First-principles data

Compound & System & Theory & Remark & Activation energy for molecular desorption from the Arrhenius equation at 400 °C [eV] & log10[k_des,mol (s⁻¹)] at 250 °C & log10[k_des,mol (s⁻¹)] at 400 °C & log10[k_des,mol (s⁻¹)] at 550 °C \\
\hline
bare TiN(100) & MoCl5 adsorbed on a full inhibitor layer of methanesulfonic acid (bound by MeSO3H → CH3SO3* + ½ H2; 5.6 per nm²), less one molecule per cell,, 1.78 nm² cell & transition-state theory on optB88-vdW//r2SCAN+rVV10 & not checked against measurements; each molecule is taken to wait as the bound ion; the adsorbed precursor is ionized, so this holds only at about one per cell; with estimated vibrations & 1.29 & 4.4 & 7.2 & 8.9 \\